{"formula": "perovskite-phase SrTiO3 with 2 yttrium substituted for strontium and 1 strontium vacancy for every 4 formula units", "case": "min-energy config. found, stress = 0, SG Pm, axes apc ≤ bpc ≤ cpc", "xc": "PBEsol on r²SCAN+rVV10 geometries", "remark": "not checked against measurements", "⟨Z*aa⟩ of Y [e]": 3.98, "average Y Born charge Z* parallel to b [e]": 3.97, "mean Y Born charge Z* parallel to the c axis [e]": 3.65, "⟨Z*aa⟩ of Sr [e]": 2.31, "average Sr Born charge Z* parallel to b [e]": 2.59, "mean Sr Born charge Z* parallel to the c axis [e]": 2.60}
{"formula": "perovskite BaTiO3 with 1 Y for Ti and 1 F for O in 8 formula units", "case": "lowest arrangement found, stress-free, space group P1, pseudocubic axes a ≤ b ≤ c", "xc": "PBEsol on r²SCAN+rVV10 geometries", "remark": "not checked against measurements", "⟨Z*aa⟩ of Y [e]": 4.86, "average Y Born charge Z* parallel to b [e]": 5.00, "mean Y Born charge Z* parallel to the c axis [e]": 4.95, "⟨Z*aa⟩ of O [e]": -2.88, "average O Born charge Z* parallel to b [e]": -2.83, "mean O Born charge Z* parallel to the c axis [e]": -2.73}